## Cu2Al2Te3Se (C2)
PBEsol, with HSE06's band energies results
percentage of n-type resistivity due to acoustic-phonon scattering, rounded to the nearest 5%: 5 %
electron transport lifetime τtr: 150 fs
μe (best axis, full e–ph matrix elements): 1300 cm²/(V s)
abs(S) at ne = 10¹⁸ cm⁻³ (same model): 240 μV K⁻¹
n-type density-of-states effective mass from HSE06 bands: 0.20 m₀
μ(m*_DOS/m0)^(3/2) for electrons: 110 cm²/(V s)

## 2H-carborundum (P6_3mc)
PBEsol, with HSE06's band energies results
percentage of n-type resistivity due to acoustic-phonon scattering, rounded to the nearest 5%: 20 %
electron transport lifetime τtr: 340 fs
μe (best axis, full e–ph matrix elements): 2300 cm²/(V s)
abs(S) at ne = 10¹⁸ cm⁻³ (same model): 370 μV K⁻¹
n-type density-of-states effective mass from HSE06 bands: 0.56 m₀
electron mobility perpendicular to the c axis in a tetragonal, trigonal or hexagonal crystal: 1400 cm²/(V s)

## Ga3AlO6 (R3), carriers: electrons
PBEsol, with HSE06's band energies results
percentage of n-type resistivity due to acoustic-phonon scattering, rounded to the nearest 5%: 5 %
n-type density-of-states effective mass from HSE06 bands: 0.30 m₀

## ZnIn2SnP4 (I-42m)
PBEsol, with HSE06's band energies results
percentage of n-type resistivity due to acoustic-phonon scattering, rounded to the nearest 5%: 0.00 %
electron transport lifetime τtr: 280 fs
μe (best axis, full e–ph matrix elements): 4600 cm²/(V s)
abs(S) at ne = 10¹⁸ cm⁻³ (same model): 160 μV K⁻¹
n-type density-of-states effective mass from HSE06 bands: 0.10 m₀
electron mobility perpendicular to the c axis in a tetragonal, trigonal or hexagonal crystal: 4600 cm²/(V s)

## SrCaO2 (P4/mmm)
PBEsol, with HSE06's band energies results
percentage of n-type resistivity due to acoustic-phonon scattering, rounded to the nearest 5%: 0.00 %
electron transport lifetime τtr: 13 fs
μe (best axis, full e–ph matrix elements): 40 cm²/(V s)
abs(S) at ne = 10¹⁸ cm⁻³ (same model): 470 μV K⁻¹
n-type density-of-states effective mass from HSE06 bands: 1.17 m₀
electron mobility perpendicular to the c axis in a tetragonal, trigonal or hexagonal crystal: 40 cm²/(V s)

## K2Ge2O3 (R-3m), carriers: both
PBEsol, with HSE06's band energies results
percentage of n-type resistivity due to acoustic-phonon scattering, rounded to the nearest 5%: 0.00 %
n-type density-of-states effective mass from HSE06 bands: 0.48 m₀
full-matrix-element hole mobility along the axis where it is largest: 160 cm²/(V s)
in-plane hole mobility (ab plane of a tetragonal, trigonal or hexagonal crystal): 160 cm²/(V s)
mobility of holes in the c direction for tetragonal, trigonal or hexagonal symmetry: 120 cm²/(V s)
μ(m*_DOS/m0)^(3/2) for holes: 22 cm²/(V s)

## TlAgI2 (I4/mcm), carriers: electrons
PBEsol, with HSE06's band energies results
percentage of n-type resistivity due to acoustic-phonon scattering, rounded to the nearest 5%: 5 %
n-type density-of-states effective mass from HSE06 bands: 0.49 m₀
CB valley factor: 1.0

## aluminium monotelluride (AlTe) (P-3m1), carriers: electrons
PBEsol, with HSE06's band energies results
percentage of n-type resistivity due to acoustic-phonon scattering, rounded to the nearest 5%: 20 %
n-type density-of-states effective mass from HSE06 bands: 1.18 m₀

## sodium indate (NaInO2) (R-3m), carriers: electrons
PBEsol, with HSE06's band energies results
percentage of n-type resistivity due to acoustic-phonon scattering, rounded to the nearest 5%: 0.00 %
n-type density-of-states effective mass from HSE06 bands: 0.31 m₀

## SmBiO3 (R-3), carriers: electrons
PBEsol, with HSE06's band energies results
percentage of n-type resistivity due to acoustic-phonon scattering, rounded to the nearest 5%: 5 %
n-type density-of-states effective mass from HSE06 bands: 0.74 m₀

## BeGeN2 (P-4m2), carriers: electrons
PBEsol, with HSE06's band energies results
percentage of n-type resistivity due to acoustic-phonon scattering, rounded to the nearest 5%: 15 %
n-type density-of-states effective mass from HSE06 bands: 0.42 m₀

## Be4GeO6 (P3), carriers: electrons
PBEsol, with HSE06's band energies results
percentage of n-type resistivity due to acoustic-phonon scattering, rounded to the nearest 5%: 15 %
n-type density-of-states effective mass from HSE06 bands: 0.54 m₀

## 3R-AgScO2, carriers: electrons
PBEsol, with HSE06's band energies results
percentage of n-type resistivity due to acoustic-phonon scattering, rounded to the nearest 5%: 15 %
n-type density-of-states effective mass from HSE06 bands: 0.77 m₀

## BaMgZnP2 (P3m1), carriers: electrons
PBEsol, with HSE06's band energies results
percentage of n-type resistivity due to acoustic-phonon scattering, rounded to the nearest 5%: 15 %
n-type density-of-states effective mass from HSE06 bands: 1.31 m₀

## MgBeSn2P4 (I-4)
PBEsol, with HSE06's band energies results
percentage of n-type resistivity due to acoustic-phonon scattering, rounded to the nearest 5%: 5 %
electron transport lifetime τtr: 90 fs
μe (best axis, full e–ph matrix elements): 620 cm²/(V s)
abs(S) at ne = 10¹⁸ cm⁻³ (same model): 350 μV K⁻¹
n-type density-of-states effective mass from HSE06 bands: 0.49 m₀
electron mobility perpendicular to the c axis in a tetragonal, trigonal or hexagonal crystal: 620 cm²/(V s)

## Zn4SiO6 (I-4), carriers: electrons
PBEsol, with HSE06's band energies results
percentage of n-type resistivity due to acoustic-phonon scattering, rounded to the nearest 5%: 5 %
n-type density-of-states effective mass from HSE06 bands: 0.31 m₀

## Cu2ZnSiSe4 (I-42m), carriers: electrons
PBEsol, with HSE06's band energies results
percentage of n-type resistivity due to acoustic-phonon scattering, rounded to the nearest 5%: 0.00 %
n-type density-of-states effective mass from HSE06 bands: 0.15 m₀

## TbBiO3 (R3c)
PBEsol, with HSE06's band energies results
percentage of n-type resistivity due to acoustic-phonon scattering, rounded to the nearest 5%: 30 %
electron transport lifetime τtr: 10 fs
μe (best axis, full e–ph matrix elements): 25 cm²/(V s)
abs(S) at ne = 10¹⁸ cm⁻³ (same model): 500 μV K⁻¹
n-type density-of-states effective mass from HSE06 bands: 1.47 m₀
electron mobility perpendicular to the c axis in a tetragonal, trigonal or hexagonal crystal: 22 cm²/(V s)

## Ba2AgScO4 (P4/mmm)
PBEsol, with HSE06's band energies results
percentage of n-type resistivity due to acoustic-phonon scattering, rounded to the nearest 5%: 5 %
electron transport lifetime τtr: 8 fs
μe (best axis, full e–ph matrix elements): 12 cm²/(V s)
abs(S) at ne = 10¹⁸ cm⁻³ (same model): 560 μV K⁻¹
n-type density-of-states effective mass from HSE06 bands: 2.42 m₀
electron mobility perpendicular to the c axis in a tetragonal, trigonal or hexagonal crystal: 12 cm²/(V s)

## BeAl2C2 (P-4m2), carriers: electrons
PBEsol, with HSE06's band energies results
percentage of n-type resistivity due to acoustic-phonon scattering, rounded to the nearest 5%: 25 %
n-type density-of-states effective mass from HSE06 bands: 0.63 m₀

## BePtS2 (P4_2/mmc), carriers: both
PBEsol, with HSE06's band energies results
percentage of n-type resistivity due to acoustic-phonon scattering, rounded to the nearest 5%: 5 %
n-type density-of-states effective mass from HSE06 bands: 0.84 m₀
full-matrix-element hole mobility along the axis where it is largest: 260 cm²/(V s)
in-plane hole mobility (ab plane of a tetragonal, trigonal or hexagonal crystal): 260 cm²/(V s)
mobility of holes in the c direction for tetragonal, trigonal or hexagonal symmetry: 70 cm²/(V s)
μ(m*_DOS/m0)^(3/2) for holes: 220 cm²/(V s)

## tungsten(IV) selenide (WSe2) (P-6m2), carriers: electrons
PBEsol, with HSE06's band energies results
percentage of n-type resistivity due to acoustic-phonon scattering, rounded to the nearest 5%: 20 %
n-type density-of-states effective mass from HSE06 bands: 1.05 m₀

## Be2Si2C3 (I-4m2), carriers: electrons
PBEsol, with HSE06's band energies results
percentage of n-type resistivity due to acoustic-phonon scattering, rounded to the nearest 5%: 15 %
n-type density-of-states effective mass from HSE06 bands: 0.52 m₀

## Zn2GeSiAs4 (I-4), carriers: electrons
PBEsol, with HSE06's band energies results
percentage of n-type resistivity due to acoustic-phonon scattering, rounded to the nearest 5%: 5 %
n-type density-of-states effective mass from HSE06 bands: 0.32 m₀

## Ag2AlBSe4 (I-4)
PBEsol, with HSE06's band energies results
percentage of n-type resistivity due to acoustic-phonon scattering, rounded to the nearest 5%: 10 %
electron transport lifetime τtr: 63 fs
μe (best axis, full e–ph matrix elements): 740 cm²/(V s)
abs(S) at ne = 10¹⁸ cm⁻³ (same model): 250 μV K⁻¹
n-type density-of-states effective mass from HSE06 bands: 0.17 m₀
electron mobility perpendicular to the c axis in a tetragonal, trigonal or hexagonal crystal: 590 cm²/(V s)

## chalcopyrite BeSnP2, carriers: electrons
PBEsol, with HSE06's band energies results
percentage of n-type resistivity due to acoustic-phonon scattering, rounded to the nearest 5%: 10 %
n-type density-of-states effective mass from HSE06 bands: 0.89 m₀